crystal; case; theory; remark; result
a-Al2O3/a-InGaZn4O7 stack; "O atom (bonded to 3 Al at 1.79 to 1.87 Å; 2.1 Å from the defect's centre; 2.0 Å into the amorphous Al2O3 from the interface) at an O vacancy with added 2 H (charge +2; 1.2 Å into the amorphous Al2O3 from the interface) in a stack"; PBEsol ΔSCF on HSE06 geometries; "atoms' shifts narrowly missed their lab check; one small model of the interface; includes a wider rearrangement of the stack"; "core-level O 1s binding-energy shift (relative to the same atom without the defect) 1.35 eV; initial-state part of the O 1s shift (relative to the same atom without the defect) 1.40 eV; final-state (screening) part of the O 1s shift (relative to the same atom without the defect) -0.05 eV"
H-terminated Si(100)-(2×1) (one H per dimer atom); gain peak (mostly the umbrella of CH3 bonded to Si) in the infrared difference spectrum (after less before, reacting groups only, field normal to the surface, 20 cm-1 line width) of the step Si-H* + SiMe3(NMe2) → Si-SiMe3* + HNMe2, in-plane cell area of 1.2 nm²; r2SCAN+rVV10; the product may have lower forms; harmonic wavenumber 1256 cm-1